Calculated properties

crystal & symmetry & system & method & remark & highest zone-center phonon frequency [cm-1] \\
\hline
HfSiC2 & Pmn21 & - & PET-OMAD-S (machine-learned potential) & without LO-TO splitting & 857 \\
Rb₂LiYI₆ & #225 & constrained to the Cs₂LiYI₆ lattice & WC & without LO-TO splitting & 241 \\